Calculated properties

Calculations on one Kr atom in a-BN with sp² hybridization with transition-state theory on rev-vdW-DF2 on r²SCAN+rVV10 geometries (remark: not checked against measurements; the glass is a bond-switching model; uncertain by an order of magnitude or more; a real film may be far more permeable) yield a lg P at 25 °C (permeability P in mol/(m·s·Pa), dilute permeant, median over 5 cells) of -88.3, a lg P at 200 °C (permeability P in mol/(m·s·Pa), dilute permeant, median over 5 cells) of -61.1 and a lg P at 400 °C (permeability P in mol/(m·s·Pa), dilute permeant, median over 5 cells) of -47.3.

Calculations on the reaction MeSH → SMe* + H* (by S-H scission, opening one of the surface's Si-O bonds; MeSH = methanethiol) on methylated amorphous SiO2 with 2.8 Si-CH3/nm² and 1.4 OH/nm² (model of SiOCH) (A = 1.45 nm², P = 10 Pa) with transition-state theory on ωB97M-V//r²SCAN+rVV10 (remark: r2SCAN+rVV10 missed its lab check on sticking probabilities; one patch of a glass that a learned potential made; the slab may have a lower form) yield an Arrhenius activation energy for reaction from the adsorbed state (250 °C) of 1.54 eV, a log10 of the rate constant from the adsorbed state in s⁻¹ at 250 °C of -3.4, a log k_b (base 10, backward reaction, s⁻¹) at 250 °C of 1.4 and a log10(r_fwd / s⁻¹) per site at 250 °C, reverse reaction neglected of -10.3.

With r²SCAN+rVV10, we obtain for a freestanding (001)-oriented HfO2 thin film 8 cation layers thick, cut from the ferroelectric orthorhombic Pca2_1 phase (polar c axis, OH⁻ groups added to the positive face and H⁺ ions to the negative face, 1 of each per 26 Å² surface cell) (remark: not checked against measurements) an average cation Bader charge in cation layer 7 (counted from the positive polar surface) of 2.66 e and an average cation Bader charge in cation layer 8 (counted from the positive polar surface) of 2.62 e.

Calculations on the band of the rock of CH3 bonded to Si (mixed with the antisymmetric Si-C stretch of CH3 bonded to Si; the 2nd highest in wavenumber of 3 such; 2 modes per cell) at the reacting site after the step Si-H* + SiMe3Cl → Si-SiMe3* + HCl on Si(100)-(2×1), with one H on each dimer atom (1.2 nm² cell) with r²SCAN+rVV10 (remark: the product may have lower forms) yield an intensity-weighted ⟨ν̃_harm⟩ of 743 cm^-1.